Calculated properties

We ran r2SCAN on HSE06 geometries on N on B's site in BN [F-43m] (charge -1, spin 1/2, about Cs symmetry, nucleus: B with 4 N at 1.48 to 1.58 Å, 1.48 Å from the atom with the most spin, mean of 2 alike) and found that its quadrupole coupling eQVzz/h of ¹¹B is -0.82 MHz and its net spin on the atom (in its Voronoi cell) is 0.000 electrons. We ran r2SCAN on HSE06 geometries on silicon-site boron neighboring an oxygen antisite on the nitrogen site (B_Si–O_N) in sinoite (Si2N2O) (charge +1, spin 1/2, about C1 symmetry, nucleus: B with 1 O at 1.35 Å and 2 N at 1.44 to 1.55 Å, part of the defect, 1.55 Å from the atom with the most spin) and found that its quadrupole coupling eQVzz/h of ¹¹B is 3.53 MHz and its net spin on the atom (in its Voronoi cell) is -0.012 electrons. We ran HSE06 on aluminum-site boron neighboring aluminum-site magnesium (B_Al–Mg_Al) in wurtzite AlN [P63mc, no. 186] (charge 0, spin 1/2, about Cs symmetry, nucleus: B with 3 N at 1.47 to 1.54 Å, part of the defect, 2.77 Å from the atom with the most spin) and found that its quadrupole coupling eQVzz/h of ¹¹B is 3.60 MHz, its field-gradient asymmetry η is 0.24, its net spin on the atom (in its Voronoi cell) is 0.001 electrons and its net p spin on the atom (in its PAW sphere) is -0.005 electrons.